Crystal, Symmetry, System, Functional, Remark, Result
In2Ba3Ge2, No. 71, "(010) slab, 10.1-Å-thick slab", r2SCAN meta-GGA, -, specific surface energy 0.69 J/m^2
IrYSi, No. 62, "(010) slab, 8.4-Å-thick slab", HSE06 hybrid DFT, -, N(E) within ~0.2 eV of EF 0.404 states/eV per atom
Al3Ga2As5, No. 5, "neutral arsenic antisite on the aluminum site (As_Al) (site 2 of 2), supercell size: 40 atoms", r2SCAN meta-GGA, -, average outward breathing displacement of the defect's nearest neighbours 0.147 Å; largest atomic shift in the host crystal 0.162 Å
B4AsP3, P-43m, -, LAK, -, E_f -0.38 eV per atom
MoW5Ta, No. 42, "vanadium replacing tungsten (site 1 of 5), 10% V substitution", HSEsol, -, N(E) within ~0.4 eV of EF 0.363 states/eV per atom
Al2Ag3Au3, No. 189, "neutral gold antisite on the silver site (Au_Ag), 24-atom supercell, referenced to the pure elements", SOGGA, doubtful: it includes the strain energy of another functional's geometry, E_form 0.00 eV
SnInAu4Sb2, No. 139, "(100) slab, 5.6-Å-thick slab", r2SCAN meta-GGA, -, specific surface energy 0.48 J/m^2
SnZnRhRu, No. 216, "(110) slab, 4.4-Å-thick slab", HSE06 hybrid DFT, -, vacuum work function 4.70 eV
TmAl3, Pm-3m, -, PBEsol+SOC, -, net magnetization 0.28 μB per atom
RbC, No. 62, -, r2SCAN meta-GGA, -, calculated largest spacing between adjacent energy levels near the Fermi level 3.991 eV; calculated ε(lowest unoccupied) − ε(highest occupied) 3.991 eV
Mg3MoO6, R-3, "neutral Mg interstitial, 40-atom cell, from the pure elements", HSE06 hybrid DFT, -, E_form -1.18 eV
Mg2Ca6O, No. 225, -, DFT (PBEsol), -, cell volume per atom 28.9 Å3/atom
In8TeS2Se5, No. 6, -, HISS, -, calculated Eg (direct) 1.630 eV; hole effective mass (harmonic mean over directions) 0.336 m0
Pt2Sn2SSe7, No. 1, -, GW (G0W0 from r2SCAN), -, calculated largest spacing between adjacent energy levels near the Fermi level 1.151 eV; calculated ε(lowest unoccupied) − ε(highest occupied) 1.151 eV
Ru2TbP2, No. 139, "(100) slab, 6.0-Å-thick slab", HISS, doubtful: it includes the strain energy of another functional's geometry, specific surface energy 2.19 J/m^2
AgCuSb, P4/nmm, "(001) surface, 12.6 Å film", HSE06 hybrid DFT, -, vacuum work function 4.59 eV
CuLa3O6, No. 10, "(110) slab, 12.6-Å-thick slab", HSE06 hybrid DFT, -, avg. NN distance rNN 2.076 Å; film thickness (nucleus to nucleus) 11.27 Å; shortest nearest-neighbor distance 1.820 Å
ScY2N3, No. 71, "(010) slab, 4.8-Å-thick slab", MACE-MPA-0 (machine-learned potential), -, specific surface energy 0.89 J/m^2
BaSbAsP, C2, -, MACE-MPA-0 (machine-learned potential), -, compression modulus 31 GPa
In4P3As, R3m, "(11-20) surface, 4.2 Å film", r2SCAN+D4, -, ionization potential (IP) 5.54 eV
TiHfBr6, No. 162, "neutral interstitial hafnium (Hf_i), supercell size: 24 atoms", r2SCAN+D3(BJ), doubtful, N(E) within ~0.4 eV of EF 0.244 states/eV per atom; spin polarization around the Fermi energy -3.93 %; total magnetization of the cell 2.002 μB
CrCsTe2, No. 160, "neutral chromium vacancy (V_Cr), supercell size: 28 atoms", revTPSS, "doubtful: the moment doesn't fit the electron count, so bands are partly filled on this k-mesh", total magnetization of the cell 15.3 μB; largest atomic spin magnetic moment 3.128 μB
Mg2C3, Pnnm, "Re substituting for Mg, 12.5% Re", HISS, -, calculated largest spacing between adjacent energy levels near the Fermi level 0.915 eV; calculated ε(lowest unoccupied) − ε(highest occupied) 0.915 eV; total magnetization of the cell 1 μB; largest atomic spin magnetic moment 0.460 μB
Nb3S, No. 5, "nitrogen replacing sulfur (N_S), 1/8 substitution", r2SCAN meta-GGA, -, substitution energy 1.55 eV
Ti2RhNiSb2, R3m, "P substituting for Sb (next to 3 Ni, 1 Rh and 6 Ti), 1 in 8", DFT (PBEsol), -, N(E) within ~0.4 eV of EF 0.763 states/eV per atom; spin polarization around the Fermi energy 13.00 %; total magnetization of the cell 1.697 μB; largest atomic spin magnetic moment 0.669 μB
MnTiO4, No. 119, "(100) slab, 7.4-Å-thick slab", r2SCAN meta-GGA, -, electron affinity χ 5.97 eV
ZrS2Br2, -, "antimony replacing sulfur (Sb_S) (site 1 of 2) in a sheet, 8.33% Sb substitution", r2SCAN meta-GGA, -, total magnetization of the cell 1 μB; largest atomic spin magnetic moment 0.179 μB
Fe2CuAl3, -, "(110) film, about 8 Å thick, with Au for the outermost Cu", HSE12s, -, calculated energy gap 0.00 eV
CrTiAs, No. 189, "neutral arsenic antisite on the titanium site (As_Ti), 27-atom supercell, referenced to the pure elements", HSE06 hybrid DFT, doubtful: it includes the strain energy of another functional's geometry, E_form -1.48 eV
ZnSc4S2, No. 63, -, HSE06 hybrid DFT, -, N(E) within ~0.4 eV of EF 0.483 states/eV per atom
WSnCdO6, No. 102, -, r2SCAN meta-GGA, -, CBM effective mass 0.82 m0
Cu2KRb3P2, No. 6, -, DFT (PBEsol), -, calculated largest spacing between adjacent energy levels near the Fermi level 1.046 eV; calculated ε(lowest unoccupied) − ε(highest occupied) 1.046 eV